BC15, atomically thin sheet, close pair / DFT (PBEsol) / CBM depth below vacuum: 5.12 eV
(010)-oriented ordered Mg0.5Zn0.5O surface (Pmmn), 8.5 Å film / DFT (PBEsol) / CBM depth below vacuum: 2.98 eV
CdI2-type MgCl2, atomically thin sheet, 2 layers / HSE06@PBE / CBM depth below vacuum: 1.87 eV
(100)-oriented wurtzite-derived MgGeN2 surface, 5.5 Å film / DFT (PBE) / CBM depth below vacuum: 3.36 eV
HfZrO4 (I41/a), (110) surface, 7.1 Å film / HSE06@PBE / CBM depth below vacuum: 1.33 eV
(11-20)-oriented alpha-GeTe surface (R3m), 12.5 Å film / DFT (PBEsol) / CBM depth below vacuum: 4.15 eV [lab value: GeTe (R3m): electron affinity = 4.2 eV (2e+20 carriers per cm³, from Al-Al2O3-GeTe junction, tunnelling)]
(11-20)-oriented Si2CGe surface (P3m1), 3.5 Å film / DFT (PBEsol) / CBM depth below vacuum: 4.47 eV
In3GaN4 (Cm), (010) surface, 3.4 Å film / PBEsol+D3(BJ) / CBM depth below vacuum: 3.93 eV